Simulation summary

* monoclinic HfO2 (P21/c), La on Hf's site next to interstitial Li, charge +2, spin 1, about C1 symmetry, nucleus: La with 7 O at 2.29 to 2.44 Å, part of the defect, 2.38 Å from the atom with the most spin: PBEsol on HSE06 geometries (remark: the isotropic part lacks core polarization) isotropic ¹³⁹La hyperfine coupling a 65.7 MHz, axial ¹³⁹La hyperfine coupling b (A∥ = a + 2b) -19.9 MHz